DFT results

Compound; Case; Method; Remark; Isotropic ¹⁷⁷Hf hyperfine coupling a [MHz]; Axial ¹⁷⁷Hf hyperfine coupling b (A∥ = a + 2b) [MHz]
monoclinic HfO2; complex of a lanthanum substitutional on hafnium and an oxygen vacancy (LaHf–VO), charge 0, spin 1/2, on the O site with 3 Hf at a mean 2.08 Å, about C1 symmetry, nucleus: Hf with 7 O at 2.03 to 2.26 Å, 3.52 Å from the atom with the most spin; PBEsol on HSE06 geometries; "hardly checked against measurements for such a metal; the orbital term is left out, and may be large; the isotropic part lacks core polarization"; 16.7; 0.70